Simulation summary

formula	symmetry	case	theory	remark	result	measured
MgAg₂SnSe₄	I-42m	-	TASK	-	electron effective mass 0.19 electron masses	-
Cs₂KVF₇	P4/mbm	-	PBE+U	-	lattice constant a 8.510 Å; lattice constant c 6.261 Å	-
ZrSe₃	P2₁/m	strained +2.25% in shear between [010] and [100]	HSE06+D3	-	theoretical band gap 1.04 eV	unstrained ZrSe3 (ZrSe3 type, P21/m): optical gap = 1.25 eV
Y₂BiO₂	I4/mmm	[100] axis strained by +3.6%, remaining dimensions unchanged	GGA-PBEsol	doubtful	energy relative to the unstrained cell 10.08 meV/atom	-